When a neutral Sc-site vacancy ($\mathrm{V_{Sc}}$) (site 1 of 3) in Sc$_5$Sb$_4$Bi [Immm, no. 71] (30-atom cell) is calculated with hybrid DFT (HSE06), the density of states within about 0.4 eV of the Fermi level is 0.253 states/eV per atom.
When Zn at the Al position ($\mathrm{Zn_{Al}}$) in antiperovskite Ti$_3$AlC (1 in 8) is calculated with DFT (r2SCAN), the density of states within about 0.4 eV of the Fermi level is 0.612 states/eV per atom.